{"compound": "HfO2", "space_group": "Pca2_1", "system": "Y_Hf–V_O center, charge +2, spin 1/2, on the O site with 3 Hf at a mean 2.10 Å, about C1 symmetry, nucleus: Y with 7 O at 2.17 to 2.82 Å, part of the defect, 2.34 Å from the atom with the most spin", "method": "r2SCAN on HSE06 geometries", "remark": "the electron may be partly the host's own; the isotropic part lacks core polarization", "A_iso(⁸⁹Y) [MHz]": 1.21, "A_dip(⁸⁹Y) (A∥ = A_iso + 2A_dip) [MHz]": -0.65}
{"compound": "pristine (110) face of RuO2", "system": "ordered monolayer of the carboxylic acid C13H26O2 (R-COOH → RCOO* + H*, R = dodecyl, H* on a surface anion)", "method": "r2SCAN+rVV10 on rev-vdW-DF2 geometries", "remark": "not checked against measurements; r2SCAN+rVV10's magnetism here may be an artefact; a small difference, which magnifies errors; at one density or more, without spin, though the layer may be magnetic", "differential reaction energy per molecule from 2.55 to 3.40 molecules/nm² (negative = favorable) [eV]": -2.4}
{"compound": "isolated slab with 6 metal-atom layers built from bulk P21/c ZrO2 in the (-111) orientation", "system": "with 2 H2O taken up on each face, doped with 2 N for O and 1 O vacancy per 44 Å² cell, dopants in the outermost cation layer", "method": "one-shot HSE06 on r2SCAN+rVV10 orbitals and geometries", "remark": "not checked against measurements; sensitive to the arrangement of H; the k-mesh can miss a band edge", "dopant-side surface ionization potential [eV]": 6.39, "ionization energy at the surface far from the dopants [eV]": 7.23, "electron affinity (EA) at the face closest to the dopants [eV]": 1.15, "far-side electron affinity [eV]": 1.98, "calculated band gap Eg (counting any surface states) [eV]": 5.25}
{"compound": "Sb solute at the Σ9(221)[1-10] STGB in bcc Mo", "system": "0.89 nm² per solute atom", "method": "GGA-PBEsol", "remark": "the same calculation in r2SCAN missed its lab check", "min E_seg vs. substitutional solute in bulk Mo (E_seg < 0: segregation favored) [eV]": -1.11}